Computed values

1T-HfS2, two-dimensional (2D) nanosheet, 4 layers thick
functional: r²SCAN
electron affinity χ: 5.2 eV

4H-CdI2 in P63mc, two-dimensional (2D) nanosheet, 2 layers thick
functional: r2SCAN+D4
electron affinity χ: 3.8 eV

(11-20) ordered InP0.5As0.5 surface in R3m, 4.3 Å thin film
functional: HSE
electron affinity χ: 3.3 eV

Ga1 In5 Se6, two-dimensional (2D) nanosheet
functional: PBE+D3(BJ)
remark: doubtful
electron affinity χ: 4.2 eV

(001) tetragonal scheelite BiVO4 surface in I41/a, 8.7 Å thin film
functional: GGA-PBEsol
electron affinity χ: 5.2 eV

(11-20) Al2 As5 Ga1 In2 surface in R3m, 4.1 Å thin film
functional: LDA
electron affinity χ: 3.8 eV

Al5P2As3 in R3m, (11-20) surface, 8.0 Å film
functional: HSE
electron affinity χ: 4.0 eV

Mo2Se3S, sheet
functional: GGA-PBE
remark: doubtful
electron affinity χ: 3.6 eV

(110) rock-salt SrO surface in Fm-3m, 3.6 Å thin film
functional: LDA
electron affinity χ: 1.6 eV
observed: SrO (Fm-3m): electron affinity 1 eV

(010) Ge1 N4 Si2 surface in P21/m, 4.4 Å thin film
functional: PBE0@PBE
electron affinity χ: 4.5 eV

(11-20) S1 Se2 Zn3 surface in P3m1, 6.0 Å thin film
functional: GGA-PBE
electron affinity χ: 3.7 eV

Bi1 I2 S2 Sb1 in Pmc21, two-dimensional (2D) nanosheet, 2 layers thick
functional: HSE06@PBE
electron affinity χ: 4.4 eV

Pb1 S2 Sn1, two-dimensional (2D) nanosheet
functional: GGA-PBEsol
electron affinity χ: 3.2 eV

Bi3SbSeTe5 in Cm, (010) surface, 8.6 Å film
functional: HSE06+D3(BJ)
electron affinity χ: 4.0 eV

Bi1 S1 Sb1 Te2 in R3m, two-dimensional (2D) nanosheet, layer count 1
functional: PBE+D3(BJ)
remark: doubtful
electron affinity χ: 4.9 eV

(11-20) ordered GaP0.2As0.8 surface in R3m, 7.9 Å thin film
functional: GGA-PBEsol
electron affinity χ: 4.1 eV

fluorite CdF2 in Fm-3m, (111) surface, 6.2 Å film
functional: revTPSS
electron affinity χ: 4.7 eV
observed: CdF2 (fluorite, Fm-3m): electron affinity 4 eV (single crystal, photoemission yield)

(001) α-TeO2 surface, 7.4 Å thin film
functional: HSE
electron affinity χ: 2.3 eV

WSSe in P-3m1, sheet, 4 layers
functional: PBE+D3(BJ)
electron affinity χ: 3.6 eV

α-cristobalite SiO2 in P41212, (001) surface, 5.3 Å film
functional: GGA-PBEsol
electron affinity χ: 4.3 eV
observed: SiO2 (amorphous): electron affinity 0.9 eV (300 K, approximate)

Al1 In1 Se1 Te1, two-dimensional (2D) nanosheet
functional: r²SCAN
remark: doubtful
electron affinity χ: 3.7 eV

Hf1 S1 Se1, two-dimensional (2D) nanosheet
functional: GGA-PBE
electron affinity χ: 5.0 eV

(100) ordered Mg0.6Zn0.4O surface in C2/m, 4.3 Å thin film
functional: LDA
electron affinity χ: 4.1 eV

theta-Al2O3 in C2/m, (100) surface, 11.6 Å film
functional: BLYP
electron affinity χ: 2.3 eV
observed: Al2O3 (phase not stated): electron affinity 1 eV

Bi4Te3S3, sheet
functional: GGA-PBE
electron affinity χ: 5.1 eV

ordered W0.5Mo0.5Se2 in C2/m, two-dimensional (2D) nanosheet, 2 layers thick
functional: LDA
electron affinity χ: 4.1 eV

Pb3Sn2SSe4 in R3m, (11-20) surface, 6.4 Å film
functional: GGA-PBEsol
electron affinity χ: 4.0 eV

Pt1 S2 Se2 Sn1 in C2/m, two-dimensional (2D) nanosheet, layer count 1
functional: LDA
electron affinity χ: 4.9 eV

S8 Se5 Te3 Zr8, two-dimensional (2D) nanosheet
functional: HSE
electron affinity χ: 4.8 eV

(001) rutile SnO2 surface, 4.8 Å thin film
functional: LDA
electron affinity χ: 6.1 eV
observed: SnO2 (P42/mnm): electron affinity 4.5 eV

ordered WS1.5Se0.5 in Pm, two-dimensional (2D) nanosheet, layer count 1
functional: rev-vdW-DF2
electron affinity χ: 3.9 eV

(100) rutile GeO2 surface in P42/mnm, 4.4 Å thin film
functional: LAK
electron affinity χ: 5.6 eV